According to harmonic transition-state theory on optB88-vdW//rev-vdW-DF2, the reaction H2O* + Cl* → HCl* + OH* on Ni-terminated δ-Ni2Si(100) (axes b < a < c) (remark: the same calculation in rev-vdW-DF2 missed its lab check on barriers) has a base-10 logarithm of the per-site reverse rate constant in s⁻¹ at 300 °C and unit coverages of 13.0.

According to harmonic transition-state theory on RPBE//rev-vdW-DF2, the reaction NH3* + Cl* → NH2* + HCl* on Al-terminated γ-TiAl(110) has a base-10 logarithm of the per-site reverse rate constant in s⁻¹ at 300 °C and unit coverages of 8.2.

At the harmonic transition-state theory on rev-vdW-DF2 level, the reaction N2* → 2 N* on Al-terminated θ-CuAl2(001) (remark: this method missed its lab check on barriers) shows a base-10 logarithm of the per-site reverse rate constant in s⁻¹ at 300 °C and unit coverages of -15.0 and a log10 of the reaction probability per incident gas molecule at 300 °C of -5.7.

According to harmonic transition-state theory on RPBE//rev-vdW-DF2, Cu(P(CH<sub>3</sub>)<sub>3</sub>)(acac)* → Cu(acac)* + P(CH<sub>3</sub>)<sub>3</sub>* on the Cu(111) surface (acac: acetylacetonate) has a base-10 logarithm of the per-site reverse rate constant in s⁻¹ at 300 °C and unit coverages of 3.6 and a log10 of the reaction probability per incident gas molecule at 300 °C of -14.2.

At the harmonic transition-state theory on optB88-vdW//rev-vdW-DF2 level, the reaction NbCp(CO)4* + H* → Nb(CO)4* + CpH* on Si-terminated NbSi2(10-12) (remark: the same calculation in rev-vdW-DF2 missed its lab check on barriers; the surface itself rearranges; the saddle is only one stage's, and another may be higher; the barrier may be far too high, as the path may not begin at the reactant's lowest pose; DFT didn't follow the whole path) shows a base-10 logarithm of the per-site reverse rate constant in s⁻¹ at 300 °C and unit coverages of -6.2.

According to harmonic transition-state theory on r2SCAN+rVV10//rev-vdW-DF2, the reaction Co(tmeda)(C2H4)Cl* → Co(tmeda)Cl* + C2H4* on Al/Co-terminated CoAl(110) (tmeda: tetramethylethylenediamine) (remark: the same calculation in rev-vdW-DF2 missed its lab check on barriers; the energy of spin polarization is rev-vdW-DF2's; may be too high, as its change with spin is borrowed; the slab's lower magnetic state isn't used) has a base-10 logarithm of the per-site reverse rate constant in s⁻¹ at 300 °C and unit coverages of 2.0.

According to harmonic transition-state theory on RPBE//rev-vdW-DF2, Mo(NH<sub>3</sub>)(OH)* dissociation to Mo(NH<sub>2</sub>)(OH)* and H* on the Mo/N termination of β-Mo<sub>2</sub>N(001) (remark: the program warned about an electronic state) has a base-10 logarithm of the per-site reverse rate constant in s⁻¹ at 300 °C and unit coverages of -2.0.

According to harmonic transition-state theory on rev-vdW-DF2, the reaction Rh(C2H4)2(Cp)* + O* → Rh(C2H4)2* + cyclo[CH(O)CHCHCHCH]* on Rh(211) (remark: this method missed its lab check on barriers; a pose with a barely broken bond is lower; the barrier may be far too high, as the path may not begin at the reactant's lowest pose; only an estimate, as no saddle converged) has a base-10 logarithm of the per-site reverse rate constant in s⁻¹ at 300 °C and unit coverages of 0.1.

According to harmonic transition-state theory on RPBE//rev-vdW-DF2, the reaction Al(CH3CH(CH2)CH3)2(dmap)* → Al(CH3CH(CH2)CH3)2* + dmap* on Al/Ni-terminated NiAl(110) (dmap: 1-dimethylamino-2-propoxide) (remark: only an estimate, as no saddle converged) has a base-10 logarithm of the per-site reverse rate constant in s⁻¹ at 300 °C and unit coverages of 8.2 and a log10 of the reaction probability per incident gas molecule at 300 °C of -16.1.

At the harmonic transition-state theory on r2SCAN+rVV10//rev-vdW-DF2 level, Al(CH<sub>3</sub>)<sub>2</sub>Cl<sub>2</sub>(ads) → Al(CH<sub>3</sub>)<sub>2</sub>Cl(ads) + Cl(ads) on Al-terminated Al<sub>3</sub>Ti(110) (remark: the same calculation in rev-vdW-DF2 missed its lab check on barriers; an adsorbate has partly split; the saddle is mainly another motion than the bond's breaking) shows a base-10 logarithm of the per-site reverse rate constant in s⁻¹ at 300 °C and unit coverages of 8.9.

According to harmonic transition-state theory on rev-vdW-DF2, the cleavage of adsorbed CCCCC into CCCC* and C* at the CsCl-type RuSi(110) surface terminated by Ru and Si atoms (remark: this method missed its lab check on barriers; the surface itself rearranges) has a base-10 logarithm of the per-site reverse rate constant in s⁻¹ at 300 °C and unit coverages of 1.0.

According to harmonic transition-state theory on rev-vdW-DF2, the reaction TiF* → Ti* + F* on Si/Ti-terminated Ti5Si3(0001) (remark: this method missed its lab check on barriers; the program warned about an electronic state) has a base-10 logarithm of the per-site reverse rate constant in s⁻¹ at 300 °C and unit coverages of 4.1.

At the harmonic transition-state theory on rev-vdW-DF2 level, the reaction CH3NH2* → CH3NH* + H* on Al-terminated Al3Ta(110) (remark: this method missed its lab check on barriers; a lower minimum than the products' lies just after the saddle) shows a base-10 logarithm of the per-site reverse rate constant in s⁻¹ at 300 °C and unit coverages of 2.2.

According to harmonic transition-state theory on rev-vdW-DF2, fluorine-assisted abstraction CH<sub>3</sub>OH* + F* → CH<sub>3</sub>O* + HF* on Mo(110) precovered with 7.1 F per nm² (surface cell area 1.12 nm²) (remark: this method missed its lab check on clean surfaces' barriers; the layer rearranges into a higher form than its reference, and a lower one may exist; an adsorbed state may be short-lived) has a base-10 logarithm of the per-site reverse rate constant in s⁻¹ at 300 °C and unit coverages of 10.7.

At the harmonic transition-state theory on r2SCAN+rVV10//rev-vdW-DF2 level, N<sub>2</sub>H<sub>4</sub>* dissociation to 2 NH<sub>2</sub>* on the Ru(0001) surface covered with 5.9 NH per nm² (surface cell area 1.02 nm²) (remark: the same calculation in rev-vdW-DF2 missed its lab check on clean surfaces' barriers; the layer rearranges into a lower form than its reference) shows a base-10 logarithm of the per-site reverse rate constant in s⁻¹ at 300 °C and unit coverages of -7.0.

According to harmonic transition-state theory on r2SCAN+rVV10//rev-vdW-DF2, the elementary reaction Si<sub>2</sub>H<sub>6</sub>* → SiH<sub>3</sub>SiH<sub>2</sub>* + H* on the Si-terminated (111) surface of C54-phase TiSi<sub>2</sub> at a preadsorbed Cl coverage of 10.3 nm⁻² (surface cell area 1.36 nm²) (remark: the same calculation in rev-vdW-DF2 missed its lab check on clean surfaces' barriers; the surface itself rearranges; the layer rearranges into a lower form than its reference; an adsorbed state may be short-lived; the layer rearranges into a higher form than its reference, and a lower one may exist; the layer has a lower arrangement that the search missed; the barrier may be too high, as the path starts above the reactants' lowest state; counts from the reactant's rearranged layer; the top may be too high, as its layer is in a higher form than the reactant's; may include a further rebuilding of the surface) has a base-10 logarithm of the per-site reverse rate constant in s⁻¹ at 300 °C and unit coverages of -4.4.

According to harmonic transition-state theory on r2SCAN+rVV10//rev-vdW-DF2, the surface reaction Al(CH<sub>3</sub>)Cl_ads → AlCl_ads + CH<sub>3</sub>_ads over W(110) (remark: the same calculation in rev-vdW-DF2 missed its lab check on barriers; the barrier may be far too high, as the path may not begin at the reactant's lowest pose) has a base-10 logarithm of the per-site reverse rate constant in s⁻¹ at 300 °C and unit coverages of 4.1.

At the harmonic transition-state theory on optB88-vdW//rev-vdW-DF2 level, the surface reaction Pt(CH<sub>3</sub>)(CO)(a) → Pt(CH<sub>3</sub>)(a) + CO(a) over Si-terminated PtSi(011) (axes b < a < c) (remark: the same calculation in rev-vdW-DF2 missed its lab check on barriers) shows a base-10 logarithm of the per-site reverse rate constant in s⁻¹ at 300 °C and unit coverages of 10.0.

According to harmonic transition-state theory on rev-vdW-DF2, RhF<sub>2</sub>* + H* → RhF* + HF* on Si-terminated RhSi(011) (MnP-type, b < a < c) (remark: this method missed its lab check on barriers; a bond is so stretched that an adsorbate may be little more than its pieces; the saddle is only one stage's, and another may be higher; DFT didn't follow the whole path; a reactant or product has no intact minimum) has a base-10 logarithm of the per-site reverse rate constant in s⁻¹ at 300 °C and unit coverages of 9.4.

At the harmonic transition-state theory on RPBE//rev-vdW-DF2 level, the reaction Ni(PF3)4* → Ni(PF3)3* + PF3* on Ni/Si-terminated NiSi(111) shows a base-10 logarithm of the per-site reverse rate constant in s⁻¹ at 300 °C and unit coverages of -5.7 and a log10 of the reaction probability per incident gas molecule at 300 °C of -22.4.

According to harmonic transition-state theory on RPBE//rev-vdW-DF2, SiIOH(ads) → SiOH(ads) + I(ads) on Si-terminated tetragonal WSi<sub>2</sub>(112) (remark: a lower minimum than the products' lies just after the saddle) has a base-10 logarithm of the per-site reverse rate constant in s⁻¹ at 300 °C and unit coverages of 8.5.

According to harmonic transition-state theory on rev-vdW-DF2, the reaction Al(CH3)Cl2* → AlCl2* + CH3* on Co(0001) (remark: this method missed its lab check on barriers; no saddle, as the path falls straight to the products; a reactant or product has no intact minimum) has a base-10 logarithm of the per-site reverse rate constant in s⁻¹ at 300 °C and unit coverages of 9.3.

At the harmonic transition-state theory on rev-vdW-DF2 level, the Al(C2H5)3* + RuCl2(CO)3* → Al(C2H5)3Cl* + RuCl(CO)3* step on the (100) surface of RuAl with Al termination (remark: this method missed its lab check on barriers; a pose with a barely broken bond is lower; only an estimate, as no saddle converged) shows a base-10 logarithm of the per-site reverse rate constant in s⁻¹ at 300 °C and unit coverages of 5.8.

According to harmonic transition-state theory on RPBE//rev-vdW-DF2, the elementary step NH<sub>3</sub>(ads) + Cl(ads) → NH<sub>2</sub>(ads) + HCl(ads) on tetragonal MoSi<sub>2</sub>(112) with Si termination has a base-10 logarithm of the per-site reverse rate constant in s⁻¹ at 300 °C and unit coverages of 12.6.

At the harmonic transition-state theory on optB88-vdW//rev-vdW-DF2 level, the decomposition of Si<sub>3</sub>H<sub>8</sub>* to SiH<sub>3</sub>SiH<sub>2</sub>SiH<sub>2</sub>* and H* on the Sc/Si-terminated (010) surface of ScSi indexed with c < a < b (remark: the same calculation in rev-vdW-DF2 missed its lab check on barriers; the program warned about an electronic state; it probably has a faster way to split) shows a base-10 logarithm of the per-site reverse rate constant in s⁻¹ at 300 °C and unit coverages of 8.5.

According to harmonic transition-state theory on RPBE//rev-vdW-DF2, *AlFI → *AlF + *I on the Al/Rh-terminated RhAl(110) facet (remark: DFT didn't follow the whole path) has a base-10 logarithm of the per-site reverse rate constant in s⁻¹ at 300 °C and unit coverages of 7.2.

At the harmonic transition-state theory on optB88-vdW//rev-vdW-DF2 level, the surface reaction Zn(C<sub>2</sub>H<sub>5</sub>)<sub>2</sub>F_ads → Zn(C<sub>2</sub>H<sub>5</sub>)F_ads + C<sub>2</sub>H<sub>5</sub>_ads over Ir(111) (remark: the same calculation in rev-vdW-DF2 missed its lab check on barriers; no saddle, as the path falls straight to the products; a reactant or product has no intact minimum) shows a base-10 logarithm of the per-site reverse rate constant in s⁻¹ at 300 °C and unit coverages of -1.4.

At the harmonic transition-state theory on optB88-vdW//rev-vdW-DF2 level, the reaction SiH4* → SiH3* + H* on Co/Si-terminated CoSi(100) precovered with 20.5 Co per nm² (1.17 nm² cell) (remark: the same calculation in rev-vdW-DF2 missed its lab check on clean surfaces' barriers; an adsorbed state may be short-lived; the barrier may be too low, as DFT didn't follow the whole path) shows a base-10 logarithm of the per-site reverse rate constant in s⁻¹ at 300 °C and unit coverages of 4.9.

According to harmonic transition-state theory on RPBE//rev-vdW-DF2, *AlClI<sub>3</sub> → *AlI<sub>3</sub> + *Cl on the Al/Ir-terminated IrAl(110) facet (remark: the path may rise further; the barrier may be far too high, as the path may not begin at the reactant's lowest pose; only an estimate, as no saddle converged) has a base-10 logarithm of the per-site reverse rate constant in s⁻¹ at 300 °C and unit coverages of 2.1.

At the harmonic transition-state theory on RPBE//rev-vdW-DF2 level, the reaction SiF3I* → SiF2I* + F* on Si-terminated CoSi2(111) (remark: a lower path, on which other bonds change too, may exist) shows a base-10 logarithm of the per-site reverse rate constant in s⁻¹ at 300 °C and unit coverages of -1.1 and a log10 of the reaction probability per incident gas molecule at 300 °C of -17.4.

At the harmonic transition-state theory on RPBE//rev-vdW-DF2 level, the reaction CNH2* → NH2* + C* on Si-terminated HfSi(210) (axes b < c < a) (remark: the surface itself rearranges; a lower minimum than the products' lies just after the saddle) shows a base-10 logarithm of the per-site reverse rate constant in s⁻¹ at 300 °C and unit coverages of 6.2.

According to harmonic transition-state theory on r2SCAN+rVV10//rev-vdW-DF2, the surface reaction Si<sub>3</sub>H<sub>8</sub>* + Br* → SiH<sub>3</sub>SiH<sub>2</sub>SiH<sub>2</sub>* + HBr* on the Si-terminated Mo<sub>3</sub>Si(110) surface (remark: the same calculation in rev-vdW-DF2 missed its lab check on barriers; an adsorbate has partly split) has a base-10 logarithm of the per-site reverse rate constant in s⁻¹ at 300 °C and unit coverages of 10.5.